compound, space group, method, electron mass (in the ab plane) [m_e], electron mass (along c) [m_e]
Bi2O6TiZn, "I4mm, tetragonal", r²SCAN, 0.34, 0.42
O2Sr, "I4/mmm, tetragonal", r²SCAN, 0.46, 1.7
CsH6InRu, "P312, trigonal", r²SCAN, 1.1, 2.3
MnMoN2, "P63/mmc, hexagonal", r²SCAN, 0.90, 0.56